Bi2Te3, freestanding sheet, biaxial strain ε∥ = -1%
functional: SevenNet-l3i5 (machine-learned potential)
remark: without LO-TO splitting
highest phonon wavenumber at q = 0 (without LO–TO splitting): 141 cm⁻¹